Calculated properties

Calculations on Cd substituting for Tl (next to 3 F and 3 O) in Tl3TeO3F3 (space group R3) (1 in 9) with DFT-LDA (remark: doubtful: it includes the strain energy of another functional's geometry) yield a substitution energy E_sub of -0.07 eV. With DFT (PBEsol), we obtain for V substituting for Ta (site 1 of 2) in HfTa3C4 (space group I4/mmm) (1 in 12) a density of states within about 0.4 eV of the Fermi energy of 0.307 states/eV per atom. Calculations on the (010) surface plane of double perovskite BiLuSr2O6 (11.9 Å film) with DFT (PBEsol) yield a γ_surf of 1.19 J/m2. With DFT (r2SCAN), we obtain for Hg substituting for In in MgLaZnIn (space group F-43m) (25% Hg) an a-axis lattice constant of 7.294 Å, a mean dopant–neighbour distance over the 8 closest atoms of 3.136 Å and a relative change in volume per atom of -1.163 %. Calculations on the (100) surface plane of tetragonal intermetallic La6AgGa (space group I4/mmm) (5.3 Å film) with HSEsol yield a density of states within about 0.2 eV of the Fermi energy of 0.922 states/eV per atom. Calculations on a neutral Nb vacancy (site 4 of 4) in Ta2Nb6AsP7 (space group Amm2) (32-atom cell) with DFT (r2SCAN) yield an average nearest-neighbor outward relaxation at the defect site of -0.040 Å and a maximum change in position of a host atom of 0.117 Å. With BEEF-vdW, we obtain for Se at the Cl position (Se_Cl) in cubic Fr2PtCl6 (francium platinum chloride) (space group Fm-3m) (1 in 24) a calculated maximum bandgap in the neighbourhood of the Fermi energy of 0.734 eV and a calculated energy separation between the highest filled and lowest empty states of 0.000 eV. Calculations on the (010) surface of Mg2Zn3SSe4 (space group Cm) (6.0 Å film) with hybrid DFT (HSE06) yield an average nearest-neighbor distance ⟨d_NN⟩ of 2.401 Å, a film thickness measured between the outermost atomic centers of 4.438 Å and a minimum nearest-neighbour distance of 2.267 Å.